DFT results

the gas-phase reaction MoHF5 → MoF5 + H by ωB97M-V//PBE0-D3(BJ) (remark: not checked against measurements) → bond dissociation energy at 298 K (as an enthalpy) 111.8 kJ/mol, reaction Gibbs free energy at 298 K and 1 bar 74 kJ/mol, reaction Gibbs free energy at 500 K and 1 bar 49 kJ/mol, reaction Gibbs free energy at 700 K and 1 bar 23 kJ/mol
gas-phase reaction PH2(SH) → PH2 + SH by r²SCAN-D4//PBE0-D3(BJ) (remark: not checked against measurements) → bond dissociation energy at 298 K (as an enthalpy) 268.6 kJ/mol
the gas-phase reaction InH2(OMe) → InH2 + OMe by ωB97M(2)//PBE0-D3(BJ) (remark: not checked against measurements) → bond dissociation energy at 298 K (as an enthalpy) 331.6 kJ/mol
gas-phase reaction ZrH3 → ZrH2 + H by r²SCAN-D4//PBE0-D3(BJ) (remark: not checked against measurements; a ground state's spin is unsure) → bond dissociation energy at 298 K (as an enthalpy) 292.4 kJ/mol
gas-phase reaction SCl2 → SCl + Cl by ωB97M(2)//PBE0-D3(BJ) (remark: not checked against measurements) → bond dissociation energy at 298 K (as an enthalpy) 250.5 kJ/mol
gas-phase reaction Zr(CH2tBu)Cl3 → ZrCl3 + CH2tBu by ωB97M(2)//PBE0-D3(BJ) (remark: not checked against measurements) → bond dissociation energy at 298 K (as an enthalpy) 283.5 kJ/mol
gas-phase reaction TeH(iPr) → TeH + iPr by ωB97M-V//PBE0-D3(BJ) (remark: spin-orbit coupling is treated only roughly) → bond dissociation energy at 298 K (as an enthalpy) 198.2 kJ/mol, reaction Gibbs free energy at 298 K and 1 bar 152 kJ/mol, reaction Gibbs free energy at 500 K and 1 bar 120 kJ/mol, reaction Gibbs free energy at 700 K and 1 bar 90 kJ/mol
gas-phase reaction Cu(dmae)2 → Cu(dmae) + dmae, dmae: 2-dimethylaminoethoxo by ωB97M-V//PBE0-D3(BJ) (remark: not checked against measurements) → bond dissociation energy at 298 K (as an enthalpy) 353.5 kJ/mol, reaction Gibbs free energy at 298 K and 1 bar 287 kJ/mol, reaction Gibbs free energy at 500 K and 1 bar 241 kJ/mol, reaction Gibbs free energy at 700 K and 1 bar 195 kJ/mol
the gas-phase reaction IrCp(CO)(NCMe) → IrCp(CO) + MeCN, NCMe: acetonitrile by r²SCAN-D4//PBE0-D3(BJ) (remark: not checked against measurements; a ground state's spin is unsure) → bond dissociation energy at 298 K (as an enthalpy) 158.8 kJ/mol